| formula | space group | theory | maximum phonon frequency [cm⁻¹] | frequency of the highest longitudinal optical (LO) mode at the Γ point [cm⁻¹] | mean phonon frequency [cm⁻¹] | Debye temperature from the mean phonon frequency [K] | width of the largest phonon bandgap [cm⁻¹] | ZPE [meV atom⁻¹] |
|---|---|---|---|---|---|---|---|---|
| RbSm2Ag3Se5 | Cmcm | r²SCAN+rVV10 | 199 | 199 | 110 | 210 | 8 | 20.4 |
| neodymium oxyselenide (Nd2O2Se) | P-3m1 | r2SCAN meta-GGA | 534 | 534 | 236 | 453 | 43 | 43.9 |